compound, system, method, remark, result
diamond cubic Si, "pair made of a substitutional Pt dopant and a substitutional As dopant, lowest-energy structure taken separately for each charge", HSE, the spin is unsure; it may have changed its form, "E_form(ε = -1%) − E_form(ε = 0), uniaxial σ ∥ [110], q = -1, EF = EV, lowest-energy orientation -200 meV"
bare (110) face of GaAs, "surface As atom (bonded to H and 3 Ga; 0.3 Å below the adsorbate-free surface's top heavy atom) beside the adsorbed product of the step NH3 → NH2* + H* (NH3 dissociates at a bond to H), θ = 0.74 nm⁻²", HSE06 ΔSCF on r2SCAN+rVV10 geometries, "its lab check passed, but had no case like this; the product may have lower forms", binding energy offset of the arsenic 3d5/2 photoemission peak from the substrate's own peak 0.60 eV